Relaxed structures from a DFT study of Mn substituting for Al at the coincidence interface of RuAl(110) with Si-terminated 3C-SiC(111)

They can include metastable forms and reference structures, such as a clean host or a free molecule. Learned potentials proposed many of the starting structures, and made any amorphous part.

A periodic cell (Al77C80MnRu78Si80, net moment 3.1 μB), relaxed in r2SCAN with the first 66 atoms held:
316
Lattice="-8.9482 8.4365 0 -5.9655 -12.6547 0 -0.5415 -0.1772 22.9711" pbc="T T T"
Si -8.289 -10.577 20.204
Si -5.266 -9.76 20.234
Si -10.53 -8.459 20.198
Si -4.512 -6.818 20.2
Si -12.781 -6.377 20.186
Si -9.772 -5.571 20.23
Si -6.78 -4.674 20.187
Si -14.988 -4.277 20.176
Si -3.815 -3.89 20.176
Si -11.979 -3.455 20.225
Si -9.026 -2.583 20.207
Si -6.049 -1.75 20.206
Si -3.044 -0.958 20.249
Si -11.249 -0.465 20.199
Si -8.294 0.38 20.213
Si -5.274 1.254 20.211
Si -10.504 2.497 20.154
Si -7.533 3.328 20.23
Si -9.776 5.386 20.202
Si -7.515 -7.658 20.253
C -7.003 -9.369 20.807
C -9.242 -7.257 20.842
C -3.278 -5.556 20.793
C -11.516 -5.171 20.834
C -8.513 -4.281 20.769
C -5.529 -3.414 20.829
C -2.553 -2.675 20.818
C -10.742 -2.168 20.755
C -12.961 -0.067 20.777
C -10.011 0.809 20.804
C -7.011 1.589 20.839
C -9.258 3.713 20.79
C -6.299 4.602 20.774
C -8.579 6.693 20.828
C -6.235 -6.356 20.936
C -13.73 -3.068 20.883
C -7.768 -1.312 20.882
C -4.812 -0.457 20.858
C -1.851 0.372 20.894
C -4.04 2.533 20.858
Ru -6.372 -0.106 22.499
Ru -6.388 -4.475 22.636
Ru -15.377 -4.432 22.608
Ru -3.488 -0.151 22.619
Ru -9.481 -8.559 22.699
Ru -6.478 -8.618 22.744
Ru -3.326 -4.41 22.695
Ru -9.369 -4.341 22.678
Ru -9.439 -0.077 22.74
Al -11.008 1.851 22.734
Al -10.937 -6.439 22.801
Ru -12.351 -4.352 22.76
Al -4.968 -2.362 22.795
Al -2.024 -2.256 22.817
Al -10.909 -2.214 22.808
Al -7.884 -2.237 22.832
Al -7.847 1.945 22.787
Ru -6.439 4.141 22.818
Al -7.944 6.161 22.79
Al -7.885 -10.7 22.891
Al -7.975 -6.51 22.857
Al -4.991 -6.472 22.894
Al -13.923 -2.303 22.874
Ru -12.575 -0.149 22.872
Al -4.851 2.02 22.853
Ru -9.382 3.953 22.886
Al -7.37 -4.181 1.832
Al -4.389 -4.2 1.838
Ru -5.88 -2.082 1.837
Ru -8.901 2.184 1.822
Ru -8.886 6.326 1.839
Ru -5.904 -10.543 1.91
Al -10.322 -8.407 1.907
Al -7.415 -8.406 1.864
Ru -11.861 -6.299 1.899
Ru -8.899 -6.266 1.889
Ru -5.918 -6.299 1.931
Al -13.362 -4.199 1.902
Al -10.405 -4.167 1.912
Ru -11.873 -2.055 1.89
Ru -8.869 -2.083 1.86
Ru -2.933 -2.06 1.866
Al -10.332 0.023 1.905
Al -7.375 0.031 1.859
Al -4.42 0.023 1.853
Al -1.398 0.005 1.892
Ru -11.866 2.109 1.906
Ru -5.879 2.131 1.854
Ru -2.895 2.1 1.904
Al -4.477 -8.415 1.987
Al -10.454 4.259 1.956
Al -7.353 4.253 1.989
Al -7.37 -10.533 4.029
Ru -8.866 -8.416 3.99
Ru -5.925 -8.415 4.025
Al -10.376 -6.297 4.01
Al -7.401 -6.291 4.014
Al -4.406 -6.303 4.038
Ru -14.847 -4.203 4.002
Ru -11.883 -4.192 4.002
Ru -8.88 -4.178 3.97
Ru -5.888 -4.18 3.962
Ru -2.944 -4.185 4.01
Al -13.362 -2.076 4.036
Al -10.383 -2.072 3.995
Al -7.383 -2.073 3.985
Al -4.396 -2.073 4.01
Al -1.43 -2.084 4.009
Ru -11.862 0.038 4.018
Ru -8.877 0.042 3.977
Ru -5.898 0.027 3.961
Ru -2.91 0.02 3.992
Al -10.37 2.145 4.015
Al -7.416 2.143 3.975
Al -4.406 2.131 4
Ru -5.885 4.243 3.998
Ru -8.903 4.251 4.006
Al -7.411 6.346 4.001
Al -10.372 -8.409 6.073
Al -7.385 -8.412 6.112
Al -4.415 -8.399 6.119
Ru -11.893 -6.289 6.104
Ru -8.873 -6.294 6.105
Ru -5.906 -6.298 6.143
Al -13.382 -4.179 6.118
Al -10.381 -4.184 6.061
Al -7.393 -4.18 6.052
Al -4.403 -4.188 6.115
Ru -11.869 -2.063 6.147
Ru -8.902 -2.071 6.091
Ru -5.886 -2.088 6.103
Al -10.375 0.043 6.105
Al -7.391 0.027 6.079
Al -4.4 0.02 6.069
Al -1.421 0.025 6.123
Ru -5.927 2.135 6.076
Ru -2.904 2.117 6.104
Ru -8.892 2.151 6.144
Al -10.384 4.25 6.123
Al -7.41 4.251 6.07
Ru -5.897 -10.518 6.17
Ru -2.895 -2.077 6.175
Ru -11.861 2.154 6.154
Ru -8.898 6.361 6.163
Al -10.368 -6.295 8.149
Ru -8.901 -4.187 8.136
Al -7.411 -2.075 8.125
Al -4.443 2.141 8.081
Al -7.407 -10.521 8.236
Ru -8.888 -8.418 8.168
Ru -11.866 -4.18 8.179
Ru -5.939 -4.233 8.188
Al -4.386 -2.126 8.248
Al -10.392 -2.039 8.242
Ru -5.852 0.004 8.157
Ru -11.877 0.098 8.247
Ru -8.876 0.058 8.2
Al -7.362 2.133 8.243
Ru -8.863 4.258 8.234
Ru -5.931 4.268 8.152
Ru -5.903 -8.371 8.26
Al -7.423 -6.314 8.269
Al -4.423 -6.288 8.292
Ru -14.894 -4.212 8.29
Ru -2.907 -4.196 8.277
Al -13.333 -2.057 8.281
Ru -2.91 -0.001 8.279
Al -10.355 2.153 8.32
Al -7.41 6.382 8.284
Al -1.424 -2.099 8.394
Al -10.424 -8.368 10.107
Al -7.454 -8.466 10.191
Al -7.522 -4.204 10.18
Al -4.531 -4.21 10.16
Al -13.295 -4.116 10.208
Al -10.319 -4.068 10.196
Al -10.398 0.081 10.235
Al -7.273 0.05 10.186
Al -10.243 4.194 10.231
Al -7.342 4.249 10.207
Al -4.42 -8.412 10.283
Ru -11.825 -6.269 10.346
Ru -5.997 -2.118 10.252
Ru -8.833 -2.041 10.297
Al -4.435 -0.166 10.293
Ru -5.685 2.092 10.327
Ru -3.024 2.129 10.317
Ru -5.904 -10.512 10.36
Ru -9.049 -6.28 10.366
Mn -1.499 0.062 10.406
Ru -11.829 -2.05 10.458
Ru -8.758 2.067 10.534
Ru -11.961 2.228 10.652
Ru -8.813 6.423 10.7
Ru -6.079 -6.288 10.826
Ru -2.911 -2.348 10.849
Si -10.399 2.401 12.537
Si -8.301 -10.534 12.587
Si -5.354 -9.776 12.582
Si -4.508 -6.833 12.613
Si -12.741 -6.394 12.554
Si -9.75 -5.516 12.576
Si -14.991 -4.197 12.608
Si -11.996 -3.302 12.618
Si -9.04 -2.543 12.626
Si -6.071 -1.665 12.573
Si -11.317 -0.59 12.638
Si -5.353 1.319 12.626
Si -7.614 3.239 12.614
Si -10.568 -8.51 12.671
Si -7.59 -7.581 12.654
Si -6.786 -4.631 12.678
Si -3.85 -3.792 12.65
Si -3.118 -0.795 12.688
Si -8.333 0.473 12.654
Si -9.798 5.428 12.654
C -3.278 -5.518 13.137
C -6.284 -6.355 13.203
C -11.511 -5.07 13.193
C -2.578 -2.532 13.211
C -6.347 4.566 13.248
C -8.523 6.719 13.174
C -7.068 -9.282 13.276
C -9.317 -7.216 13.286
C -8.524 -4.246 13.284
C -5.553 -3.377 13.291
C -13.748 -2.993 13.309
C -7.792 -1.256 13.27
C -4.838 -0.397 13.282
C -13.04 -0.08 13.275
C -1.82 0.418 13.256
C -10.077 0.736 13.309
C -4.06 2.501 13.345
C -9.317 3.754 13.3
C -10.73 -2.177 13.407
C -7.058 1.642 13.384
Si -3.297 -5.545 15.107
Si -11.518 -5.097 15.122
Si -6.317 4.585 15.149
Si -8.536 6.702 15.13
Si -7.059 -9.303 15.167
Si -9.293 -7.214 15.179
Si -6.287 -6.373 15.155
Si -8.533 -4.251 15.168
Si -5.559 -3.398 15.167
Si -13.758 -2.993 15.175
Si -2.594 -2.556 15.155
Si -10.759 -2.161 15.231
Si -7.795 -1.283 15.166
Si -4.824 -0.426 15.171
Si -13.022 -0.063 15.162
Si -1.826 0.402 15.164
Si -10.042 0.772 15.178
Si -7.05 1.651 15.219
Si -4.059 2.501 15.208
Si -9.3 3.747 15.167
C -5.035 -5.112 15.736
C -11.041 4.179 15.749
C -6.547 -11 15.79
C -8.776 -8.891 15.827
C -5.799 -8.058 15.791
C -11.035 -6.791 15.768
C -8.022 -5.955 15.776
C -13.261 -4.698 15.763
C -10.267 -3.865 15.818
C -7.284 -2.987 15.794
C -4.31 -2.132 15.781
C -12.51 -1.742 15.815
C -1.327 -1.311 15.753
C -9.515 -0.894 15.831
C -6.543 -0.04 15.831
C -3.553 0.801 15.815
C -11.778 1.213 15.769
C -8.801 2.058 15.802
C -5.799 2.916 15.82
C -8.049 5.013 15.771
Si -6.545 -11.001 17.682
Si -8.776 -8.889 17.71
Si -5.791 -8.067 17.697
Si -11.029 -6.795 17.672
Si -8.024 -5.96 17.686
Si -5.041 -5.119 17.652
Si -13.257 -4.693 17.665
Si -10.268 -3.857 17.704
Si -7.285 -2.993 17.682
Si -4.308 -2.151 17.682
Si -12.503 -1.739 17.696
Si -1.328 -1.322 17.676
Si -9.518 -0.888 17.697
Si -6.541 -0.036 17.708
Si -3.556 0.801 17.703
Si -11.767 1.208 17.666
Si -8.783 2.055 17.683
Si -5.795 2.921 17.694
Si -11.032 4.168 17.658
Si -8.042 5.003 17.674
C -8.275 -10.595 18.322
C -5.285 -9.77 18.32
C -10.514 -8.473 18.302
C -7.509 -7.634 18.34
C -4.548 -6.799 18.3
C -12.773 -6.381 18.292
C -9.766 -5.553 18.319
C -6.769 -4.697 18.287
C -15.003 -4.267 18.289
C -3.813 -3.849 18.276
C -12.014 -3.444 18.313
C -9.006 -2.584 18.315
C -6.035 -1.733 18.32
C -3.061 -0.9 18.334
C -11.253 -0.473 18.293
C -8.274 0.369 18.324
C -5.282 1.23 18.325
C -10.523 2.474 18.271
C -7.531 3.309 18.312
C -9.778 5.421 18.287

A periodic cell (Al77C80MnRu78Si80, net moment 3.3 μB), relaxed in r2SCAN with the first 66 atoms held:
316
Lattice="-8.9482 8.4365 0 -5.9655 -12.6547 0 -0.5415 -0.1772 22.9711" pbc="T T T"
Si -8.289 -10.577 20.204
Si -5.266 -9.76 20.234
Si -10.53 -8.459 20.198
Si -4.512 -6.818 20.2
Si -12.781 -6.377 20.186
Si -9.772 -5.571 20.23
Si -6.78 -4.674 20.187
Si -14.988 -4.277 20.176
Si -3.815 -3.89 20.176
Si -11.979 -3.455 20.225
Si -9.026 -2.583 20.207
Si -6.049 -1.75 20.206
Si -3.044 -0.958 20.249
Si -11.249 -0.465 20.199
Si -8.294 0.38 20.213
Si -5.274 1.254 20.211
Si -10.504 2.497 20.154
Si -7.533 3.328 20.23
Si -9.776 5.386 20.202
Si -7.515 -7.658 20.253
C -7.003 -9.369 20.807
C -9.242 -7.257 20.842
C -3.278 -5.556 20.793
C -11.516 -5.171 20.834
C -8.513 -4.281 20.769
C -5.529 -3.414 20.829
C -2.553 -2.675 20.818
C -10.742 -2.168 20.755
C -12.961 -0.067 20.777
C -10.011 0.809 20.804
C -7.011 1.589 20.839
C -9.258 3.713 20.79
C -6.299 4.602 20.774
C -8.579 6.693 20.828
C -6.235 -6.356 20.936
C -13.73 -3.068 20.883
C -7.768 -1.312 20.882
C -4.812 -0.457 20.858
C -1.851 0.372 20.894
C -4.04 2.533 20.858
Ru -6.372 -0.106 22.499
Ru -6.388 -4.475 22.636
Ru -15.377 -4.432 22.608
Ru -3.488 -0.151 22.619
Ru -9.481 -8.559 22.699
Ru -6.478 -8.618 22.744
Ru -3.326 -4.41 22.695
Ru -9.369 -4.341 22.678
Ru -9.439 -0.077 22.74
Al -11.008 1.851 22.734
Al -10.937 -6.439 22.801
Ru -12.351 -4.352 22.76
Al -4.968 -2.362 22.795
Al -2.024 -2.256 22.817
Al -10.909 -2.214 22.808
Al -7.884 -2.237 22.832
Al -7.847 1.945 22.787
Ru -6.439 4.141 22.818
Al -7.944 6.161 22.79
Al -7.885 -10.7 22.891
Al -7.975 -6.51 22.857
Al -4.991 -6.472 22.894
Al -13.923 -2.303 22.874
Ru -12.575 -0.149 22.872
Al -4.851 2.02 22.853
Ru -9.382 3.953 22.886
Al -7.368 -4.182 1.831
Al -4.386 -4.202 1.836
Ru -5.878 -2.084 1.835
Ru -8.899 2.183 1.824
Ru -8.884 6.324 1.837
Ru -5.902 -10.544 1.911
Al -10.318 -8.409 1.907
Al -7.411 -8.408 1.865
Ru -11.857 -6.302 1.898
Ru -8.895 -6.269 1.89
Ru -5.914 -6.302 1.932
Al -13.357 -4.201 1.9
Al -10.402 -4.168 1.911
Ru -11.871 -2.056 1.889
Ru -8.867 -2.083 1.858
Ru -2.931 -2.061 1.863
Al -10.33 0.022 1.908
Al -7.375 0.03 1.861
Al -4.419 0.022 1.85
Al -1.396 0.003 1.889
Ru -11.864 2.107 1.907
Ru -5.877 2.129 1.855
Ru -2.893 2.099 1.906
Al -4.473 -8.418 1.988
Al -7.35 4.25 1.99
Al -10.451 4.257 1.955
Al -7.365 -10.538 4.035
Ru -8.858 -8.421 3.991
Ru -5.918 -8.42 4.028
Al -10.369 -6.301 4.01
Al -7.392 -6.296 4.016
Al -4.401 -6.311 4.045
Ru -14.843 -4.21 3.997
Ru -11.878 -4.195 3.999
Ru -8.873 -4.182 3.968
Ru -5.882 -4.187 3.96
Ru -2.941 -4.198 4.008
Al -13.357 -2.082 4.035
Al -10.378 -2.076 3.992
Al -7.38 -2.076 3.979
Al -4.392 -2.079 4.001
Al -1.425 -2.093 4.003
Ru -11.859 0.033 4.024
Ru -8.876 0.039 3.98
Ru -5.892 0.024 3.958
Ru -2.906 0.015 3.988
Al -10.368 2.137 4.023
Al -7.411 2.137 3.983
Al -4.4 2.127 4.004
Ru -8.899 4.238 4.004
Ru -5.877 4.237 3.997
Al -7.403 6.339 3.996
Al -7.381 -4.187 6.045
Al -10.361 -8.417 6.076
Al -7.369 -8.424 6.12
Al -4.403 -8.406 6.131
Ru -11.882 -6.297 6.101
Ru -8.86 -6.306 6.104
Al -13.368 -4.187 6.108
Al -10.369 -4.193 6.051
Al -4.399 -4.198 6.114
Ru -11.859 -2.066 6.146
Ru -8.895 -2.07 6.088
Ru -5.882 -2.092 6.091
Al -10.372 0.038 6.113
Al -7.385 0.027 6.071
Al -4.399 0.014 6.074
Al -1.415 0.015 6.116
Ru -5.916 2.13 6.082
Ru -2.898 2.109 6.109
Al -10.382 4.243 6.122
Al -7.4 4.239 6.069
Ru -8.885 6.344 6.145
Ru -5.883 -10.524 6.17
Ru -5.895 -6.308 6.151
Ru -2.895 -2.091 6.155
Ru -11.856 2.144 6.174
Ru -8.893 2.142 6.16
Ru -8.88 -4.206 8.125
Al -7.406 -2.081 8.1
Al -4.434 2.126 8.102
Al -7.387 -10.544 8.247
Ru -8.867 -8.435 8.169
Al -10.349 -6.316 8.15
Ru -14.849 -4.222 8.246
Ru -11.835 -4.195 8.169
Ru -5.932 -4.237 8.186
Al -10.376 -2.055 8.225
Al -4.404 -2.122 8.237
Ru -5.88 0.008 8.159
Ru -2.931 -0.024 8.243
Ru -8.893 0.067 8.235
Al -7.361 2.146 8.235
Ru -8.859 4.278 8.237
Ru -5.921 4.265 8.152
Ru -5.872 -8.384 8.272
Al -7.405 -6.338 8.275
Al -4.41 -6.292 8.307
Ru -2.904 -4.178 8.282
Al -13.309 -2.069 8.283
Al -1.416 -2.085 8.339
Ru -11.838 0.093 8.29
Al -7.391 6.381 8.282
Al -10.359 2.169 8.355
Al -10.399 -8.41 10.103
Al -7.43 -8.511 10.201
Al -7.503 -4.234 10.174
Al -4.54 -4.178 10.162
Al -13.246 -4.132 10.184
Al -10.289 -4.104 10.182
Al -7.298 0.074 10.207
Al -10.244 4.24 10.23
Al -7.335 4.289 10.207
Al -4.385 -8.435 10.313
Ru -8.823 -2.051 10.268
Ru -6.022 -2.105 10.25
Al -4.453 -0.136 10.276
Al -1.484 0.05 10.258
Ru -5.716 2.099 10.324
Ru -3.001 2.098 10.335
Ru -5.865 -10.543 10.37
Ru -11.803 -6.297 10.352
Ru -9.036 -6.308 10.373
Ru -11.785 -2.094 10.448
Mn -10.345 0.064 10.351
Ru -8.742 2.139 10.514
Ru -11.971 2.283 10.665
Ru -6.076 -6.306 10.827
Ru -8.822 6.543 10.782
Ru -2.904 -2.289 10.851
Si -10.405 2.416 12.526
Si -8.303 -10.539 12.6
Si -5.373 -9.771 12.589
Si -4.516 -6.825 12.616
Si -12.741 -6.389 12.556
Si -9.753 -5.512 12.576
Si -15.016 -4.198 12.624
Si -3.856 -3.787 12.65
Si -12.01 -3.308 12.613
Si -9.045 -2.525 12.608
Si -6.077 -1.663 12.577
Si -11.324 -0.572 12.633
Si -5.359 1.325 12.621
Si -7.619 3.247 12.61
Si -10.574 -8.499 12.67
Si -7.596 -7.58 12.652
Si -6.792 -4.628 12.674
Si -3.128 -0.777 12.703
Si -8.33 0.468 12.654
Si -9.814 5.435 12.67
C -3.284 -5.51 13.139
C -6.292 -6.35 13.205
C -11.516 -5.067 13.194
C -2.592 -2.523 13.213
C -8.529 6.718 13.175
C -7.078 -9.277 13.287
C -9.322 -7.21 13.288
C -8.531 -4.234 13.275
C -5.558 -3.374 13.289
C -13.759 -2.991 13.306
C -7.795 -1.254 13.279
C -4.849 -0.39 13.288
C -13.047 -0.076 13.272
C -1.829 0.421 13.289
C -10.075 0.75 13.293
C -4.068 2.508 13.343
C -9.323 3.761 13.298
C -6.354 4.571 13.251
C -10.744 -2.169 13.387
C -7.066 1.649 13.38
Si -3.302 -5.54 15.106
Si -11.523 -5.094 15.122
Si -6.323 4.589 15.15
Si -8.543 6.704 15.134
Si -7.065 -9.299 15.172
Si -9.297 -7.21 15.18
Si -6.292 -6.37 15.155
Si -8.538 -4.245 15.162
Si -5.563 -3.396 15.168
Si -13.766 -2.989 15.175
Si -2.601 -2.55 15.161
Si -10.768 -2.156 15.22
Si -7.798 -1.28 15.168
Si -4.832 -0.42 15.175
Si -13.027 -0.06 15.159
Si -1.833 0.407 15.178
Si -10.045 0.778 15.171
Si -7.055 1.655 15.217
Si -4.065 2.506 15.208
Si -9.306 3.752 15.167
C -5.039 -5.109 15.736
C -11.046 4.184 15.749
C -6.552 -10.996 15.798
C -8.782 -8.887 15.83
C -5.802 -8.054 15.792
C -11.039 -6.787 15.769
C -8.027 -5.949 15.774
C -13.268 -4.695 15.761
C -10.272 -3.859 15.812
C -7.288 -2.985 15.793
C -4.317 -2.128 15.783
C -12.516 -1.739 15.81
C -1.332 -1.309 15.76
C -9.522 -0.89 15.823
C -6.549 -0.035 15.834
C -3.561 0.806 15.821
C -11.781 1.216 15.764
C -8.806 2.062 15.799
C -5.805 2.92 15.82
C -8.055 5.016 15.772
Si -6.547 -10.998 17.685
Si -8.779 -8.886 17.712
Si -5.793 -8.065 17.697
Si -11.032 -6.793 17.672
Si -8.027 -5.957 17.685
Si -5.044 -5.117 17.652
Si -13.261 -4.691 17.665
Si -10.271 -3.854 17.701
Si -7.288 -2.992 17.681
Si -4.312 -2.149 17.684
Si -12.506 -1.738 17.694
Si -1.331 -1.321 17.68
Si -9.523 -0.886 17.693
Si -6.545 -0.033 17.709
Si -3.561 0.804 17.706
Si -11.769 1.21 17.663
Si -8.786 2.057 17.682
Si -5.798 2.923 17.694
Si -11.035 4.17 17.659
Si -8.046 5.005 17.675
C -8.277 -10.593 18.323
C -5.287 -9.767 18.32
C -10.517 -8.471 18.302
C -7.511 -7.631 18.339
C -4.549 -6.797 18.3
C -12.776 -6.379 18.291
C -9.769 -5.55 18.317
C -6.771 -4.695 18.287
C -15.006 -4.265 18.29
C -3.816 -3.847 18.276
C -12.017 -3.443 18.311
C -9.009 -2.582 18.312
C -6.038 -1.731 18.32
C -3.064 -0.898 18.335
C -11.256 -0.471 18.291
C -8.278 0.37 18.322
C -5.286 1.232 18.327
C -10.525 2.475 18.27
C -7.534 3.31 18.311
C -9.78 5.422 18.288
